DFT results

Calculations on initially bare amorphous HfO2, after adsorbing 15.1 HF per nm² (1.20 nm² cell) with r2SCAN+rVV10 (remark: a rebuilt layer, which a real surface needn't reach; one patch of a glass that a learned potential made) yield a mean Bader charge (added H bonded to 1 O) of 0.66 e and a mean H-O bond length (added H bonded to 1 O) of 0.990 Å.
Calculations on (0001)-oriented α-quartz SiO$_{2}$ taken from a bare surface of siloxane bridges to a loading of 1.4 adsorbed HBr per nm² (1.44 nm² cell) with r2SCAN+rVV10 (remark: a rebuilt layer, which a real surface needn't reach) yield a mean Bader charge (added H bonded to 1 O) of 0.64 e and a mean H-O bond length (added H bonded to 1 O) of 0.972 Å.
With r2SCAN+rVV10, we obtain for partially I-substituted Si(100)-(2×1):H (one H per dimer atom, 0.8 H nm⁻² exchanged for I) (1.18 nm² cell) a mean Bader charge (added I bonded to 1 Si) of -0.56 e and a mean I-Si bond length (added I bonded to 1 Si) of 2.480 Å.
With r2SCAN+rVV10, we obtain for aluminum (100) surface, bare before adsorption, with 18.9 × 10¹⁴ O atoms/cm² adsorbed (1.27 nm² cell) (remark: a rebuilt layer, which a real surface needn't reach) a mean Bader charge (added O bonded to 3 Al) of -1.75 e and a mean O-Al bond length (added O bonded to 3 Al) of 1.834 Å.
With r2SCAN+rVV10, we obtain for ruthenium (0001) surface, bare before adsorption, with 5.3 × 10¹⁴ F atoms/cm² adsorbed (0.76 nm² cell) a mean Bader charge (added F bonded to 3 Ru, in an fcc hollow) of -0.66 e and a mean F-Ru bond length (added F bonded to 3 Ru, in an fcc hollow) of 2.242 Å.
With r2SCAN+rVV10, we obtain for initially bare a-InGaZnO$_{4}$ with 7.7 HCl adsorbed per nm² (1.16 nm² cell) (remark: a rebuilt layer, which a real surface needn't reach; one patch of a glass that a learned potential made) a mean Bader charge (added Cl bonded to 1 Ga and 1 Zn) of -0.62 e, a mean Cl-Zn bond length (added Cl bonded to 1 Ga and 1 Zn) of 2.391 Å and a mean Cl-Ga bond length (added Cl bonded to 1 Ga and 1 Zn) of 2.317 Å.
Calculations on initially clean RuAl(110) after adsorption of 16.0 F atoms per nm² (1.00 nm² cell) with r2SCAN+rVV10 (remark: a rebuilt layer, which a real surface needn't reach; r2SCAN+rVV10's magnetism here may be an artefact) yield a mean Bader charge (added F bonded to 2 Al, with at least one of those over 0.6 Å above it) of -0.94 e and a mean F-Al bond length (added F bonded to 2 Al, with at least one of those over 0.6 Å above it) of 1.830 Å.
Calculations on hydroxylated α-Al$_{2}$O$_{3}$(0001) (15.3 μ-OH nm⁻²) after adsorbing 5.8 HF nm⁻² (1.37 nm² cell) with r2SCAN+rVV10 (remark: a rebuilt layer, which a real surface needn't reach) yield a mean Bader charge (added H bonded to 1 O) of 0.61 e and a mean H-O bond length (added H bonded to 1 O) of 0.972 Å.
Calculations on the fluorinated (111) surface of MgO bearing 13.1 bridging F per nm², following replacement of 4.4 O per nm² by 2 F apiece (0.92 nm² cell) with r2SCAN+rVV10 (remark: a rebuilt layer, which a real surface needn't reach) yield a mean Bader charge (added F bonded to 4 Mg, with at least one of those over 0.6 Å above it) of -0.93 e and a mean F-Mg bond length (added F bonded to 4 Mg, with at least one of those over 0.6 Å above it) of 2.070 Å.
Calculations on nickel (110) surface, bare before adsorption, with 8.8 × 10¹⁴ H atoms/cm² adsorbed (0.68 nm² cell) with r2SCAN+rVV10 (remark: its electronic state is in doubt) yield a mean Bader charge (added H bonded to 3 Ni) of -0.30 e and a mean H-Ni bond length (added H bonded to 3 Ni) of 1.693 Å.
With r2SCAN+rVV10, we obtain for F-substituted GaN(0001) (5.7 NH$_{2}$ replaced per nm², top Ga initially 75% NH$_{2}$-capped and 25% NH$_{3}$-capped) (1.05 nm² cell) (remark: the polar slab has an unscreened field) a mean Bader charge (added F bonded to 1 Ga) of -0.78 e and a mean F-Ga bond length (added F bonded to 1 Ga) of 1.805 Å.
Calculations on initially clean monoclinic ZrO$_{2}$($\bar{1}$11) with 5.3 O per nm² each replaced by 2 Br (1.33 nm² cell) with r2SCAN+rVV10 (remark: a rebuilt layer, which a real surface needn't reach) yield a mean Bader charge (added Br bonded to 2 Zr) of -0.61 e and a mean Br-Zr bond length (added Br bonded to 2 Zr) of 2.797 Å.